{"formula": "ZrCl4", "sg": "#29", "lab value": "ZrCl4 (P2/c): density 2.8 g/cm³ (298 K), cohesive energy 4.28 eV per atom (heats of formation)", "xc": "r2SCAN+rVV10", "density [g/cm3]": 2.85, "energy above the lowest-energy combination of other phases [meV per atom]": -430, "crystal binding energy relative to isolated atoms [eV per atom]": 4.41}